DFT results

With r²SCAN, we obtain for Cd<sub>4</sub>GeNa<sub>12</sub>Sr<sub>4</sub>Te<sub>12</sub> (I23, No. 197) a magnetic moment of 0.0 μB per atom.
Calculations on Bi<sub>2</sub>Hg<sub>2</sub>Sr (I4<sub>1</sub>/amd, No. 141) with r²SCAN yield a magnetic moment of 0.0 μB per atom.
Calculations on GeMgNa<sub>2</sub>Te<sub>4</sub> (I-4, No. 82) with r2SCAN+rVV10 yield a magnetic moment of 0.0 μB per atom.
Calculations on AlB<sub>2</sub>CrO<sub>6</sub> (C2/m, No. 12) with r²SCAN yield a magnetic moment of 0.0 μB per atom.